Computed values

We ran PBE0-D3(BJ)//ωB97X-D3(BJ) on the gas-phase dissociative ionization e⁻ + SiMe(NH2)3 → Si(NH2)3⁺ + CH3 + 2 e⁻ (remark: not checked against measurements) and found that its 0 K thermochemical threshold energy is 9.27 eV.

We ran r2SCAN+rVV10 on the reaction B-C + NH3 → B-NH2 + H-C of one molecule with one B-C bond in amorphous SiBCN with 8% H (modelled as Si28B24N54C8H10) (at one 1.72 Å bond picked for a low transition state, with the attacked B bonded to 1 N and 2 C, and the leaving C to 4 B at angles of 87°, 109° and 119° to the bond, at the transition state) (remark: the glass is a bond-switching model) and found that its imaginary frequency (rest of the glass fixed) is 1088 cm^-1, its distance of the departing carbon atom from the attacked boron atom is 2.93 Å, its distance between the attacked B and the N of the molecule is 1.46 Å, its internuclear distance r from the transferred H to the N of the attacking molecule is 1.24 Å and its leaving C–transferred H separation is 1.60 Å.

We ran PBEsol + defect scattering theory on F on Ir's site in IrAl (space group Pm-3m) (remark: not checked against measurements; may not be converged with the cell's size; spin-orbit coupling would change it) and found that its dρ_0/dc (c → 0) is 23.2 μΩ cm per at.%.

When an In atom (bonded to 6 O at 2.16 to 2.31 Å) in amorphous In-Ga oxide (In:Ga = 2:1) (defect-free, quenched sample 1) is calculated with DFT (r2SCAN) (remark: such values missed their lab check, which had only other elements; a learned potential made the glass), the indium-115 quadrupolar coupling C_Q is -93 MHz and the EFG tensor asymmetry is 0.64.

When the reaction MoOCl4 → MoOCl3* + Cl* at a full inhibitor layer of butanal (bound by butanal → C4H7O* + ½ H2; 5.9 per nm²) on bare molybdenum(110) (in-plane cell area 1.54 nm²) is calculated with r2SCAN+rVV10 (remark: not checked against measurements; the inhibitors move aside, over an unknown barrier), the energy change of reaction from isolated reactants to adsorbed products is -1.19 eV.

We ran DFT (r2SCAN) on the (C_Si + V_O) complex in alpha-quartz silicon(IV) oxide (q = +2) and found that its Bader effective charge of an individual O atom at a distance of 5.2 Å from the defect center is -1.61 e, its Bader effective charge of an individual Si atom at a distance of 5.2 Å from the defect center is 3.22 e and its Bader effective charge of an individual Si atom at a distance of 5.3 Å from the defect center is 3.21 e.

We ran r2SCAN+rVV10//rev-vdW-DF2 on Si3H8(ads) → SiH3SiHSiH3(ads) + H(ads) on MoSi2(112) (tetragonal, Si termination, O precoverage 12.1 nm⁻²) (slab cell with a surface area of 1.24 nm²) (remark: the same calculation in rev-vdW-DF2 missed its lab check on clean surfaces' barriers; the layer has a lower arrangement that the search missed; the surface itself rearranges; may include a further rebuilding of the surface; it binds differently on the clean surface) and found that its ΔE_TS relative to the clean surface (gas-phase reference for both) is 0.60 eV.

We ran r2SCAN with spin–orbit coupling + Boltzmann transport with a constant mean free path on YRh3Si2 (space group Imma) (r2SCAN structure, axes c < a < b) (remark: the same calculation in r2SCAN missed its lab check; so anisotropic that a polycrystal's value can lie far from the mean) and found that its apparent charge-carrier density from the modulus of the mean Hall constant at 295 K is 0.370 ×10²² cm⁻³ and its μ_H/λ at 295 K (mean free path λ in nm) is 4.50 cm² V⁻¹ s⁻¹.

We ran RPBE//r2SCAN+rVV10 on the etch reaction NiCl2(s) + 2 CF3COOH(g) → Ni(CF3COO)2(g) + 2 HCl(g) of crystalline NiCl2 (space group R-3m) (remark: only r2SCAN+rVV10 has a lab check's verdict; another spin state is close in energy) and found that its energy of the overall reaction per atom removed is 1.69 eV.

We ran DFT (r2SCAN) on H at an interstitial site in amorphous In-Ga-Zn oxide (In:Ga:Zn = 3:1:1 at. ratio) (168-atom supercell, sample 3) (remark: a learned potential made the glass; the activation energy is too high, to judge by measurements; corrected for the glass's own relaxation) and found that its activation energy for long-range migration out of the deepest trap site, charge +1 is 1.25 eV.

When the recoil ejection of Cl from the surface of Si(111), with one Cl on each top Si atom (kick 25° from the outward normal at a random open azimuth to the Cl atom, which has 1 Cl-Si bond to the surface and is outermost, 1.15 nm² cell at 0 K) is calculated with r2SCAN molecular dynamics (remark: not checked against measurements), the outward E_kin of Cl after escape (estimate for 5.496 eV recoil) is 0.34 eV and the outward E_kin of Cl after escape (estimate for 6.545 eV recoil) is 1.29 eV.

We ran r2SCAN+rVV10 on rev-vdW-DF2 geometries on an ordered monolayer of the phosphonic acid C11H25O4P (R-PO(OH)2 → RPO3H* + ½ H2, R = 11-hydroxyundecyl) on bare W(110) (4.72 molecules per nm², 1 per cell) (remark: this kind of calculation missed its lab check; such changes were mostly too negative) and found that its ΔΦ is -4.11 eV.